Ag2PF6 (C2/c) was studied in r2SCAN, where its elastic tensor component C46 equals 1.5 GPa. Within r2SCAN+rVV10, Ba3Cd2As4 (No. 12) is found to have an elastic tensor component C46 of 5.3 GPa. Gd5Sb3 (No. 193) was studied in r2SCAN+rVV10, where its elastic tensor component C11 equals 129 GPa, its elastic tensor component C12 equals 55.4 GPa, its elastic tensor component C13 equals 27.7 GPa, its elastic tensor component C33 equals 119 GPa and its elastic tensor component C44 equals 29.0 GPa. Within r2SCAN+rVV10, Ba2Rh2Sb (C2/c) is found to have an elastic tensor component C44 of 21.8 GPa, an elastic tensor component C55 of 26.7 GPa, an elastic tensor component C66 of 20.7 GPa, an elastic tensor component C15 of -0.6 GPa, an elastic tensor component C25 of 3.1 GPa and an elastic tensor component C35 of -6.0 GPa. La2GaSbO7 (Imma) was studied in r2SCAN, where its elastic tensor component C44 equals 76.9 GPa, its elastic tensor component C55 equals 88.5 GPa and its elastic tensor component C66 equals 73.4 GPa. MnIrZnGa (F-43m) was studied in r2SCAN (remark: elastically unstable), where its elastic tensor component C11 equals 156 GPa, its elastic tensor component C12 equals 172 GPa and its elastic tensor component C44 equals 117 GPa. Within r2SCAN, BaAu(SeO3)2 (No. 15) is found to have an elastic tensor component C44 of 21.9 GPa, an elastic tensor component C55 of 12.8 GPa, an elastic tensor component C66 of 6.3 GPa, an elastic tensor component C15 of -1.2 GPa, an elastic tensor component C25 of -6.2 GPa and an elastic tensor component C35 of -5.8 GPa. calcium dodecahydro-closo-dodecaborate (No. 15) was studied in r2SCAN (remark: elastically unstable), where its elastic tensor component C44 equals 8.7 GPa, its elastic tensor component C55 equals 16.9 GPa, its elastic tensor component C66 equals -0.6 GPa, its elastic tensor component C15 equals -0.6 GPa, its elastic tensor component C25 equals 0.6 GPa and its elastic tensor component C35 equals 2.1 GPa. Within r2SCAN, LaMg3Ir (P21/m) is found to have an elastic tensor component C44 of 10.0 GPa, an elastic tensor component C55 of 20.0 GPa, an elastic tensor component C66 of 23.6 GPa, an elastic tensor component C15 of 4.0 GPa, an elastic tensor component C25 of -1.9 GPa and an elastic tensor component C35 of -4.3 GPa. Within r2SCAN, La2Pd3Al2 (No. 63) is found to have an elastic tensor component C11 of 140 GPa, an elastic tensor component C12 of 69.6 GPa, an elastic tensor component C13 of 76.2 GPa, an elastic tensor component C22 of 140 GPa, an elastic tensor component C23 of 60.5 GPa and an elastic tensor component C33 of 112 GPa. SrScPt2Ga2 (No. 164) was studied in r2SCAN, where its elastic tensor component C11 equals 170 GPa, its elastic tensor component C12 equals 95.2 GPa, its elastic tensor component C13 equals 51.0 GPa, its elastic tensor component C33 equals 101 GPa, its elastic tensor component C44 equals 22.1 GPa and its elastic tensor component C14 equals 0.6 GPa. Within r2SCAN, MnRuSn4 (No. 97) is found to have an elastic tensor component C11 of 188 GPa, an elastic tensor component C12 of 43.5 GPa, an elastic tensor component C13 of 55.1 GPa, an elastic tensor component C33 of 185 GPa, an elastic tensor component C44 of 50.5 GPa and an elastic tensor component C66 of 66.1 GPa.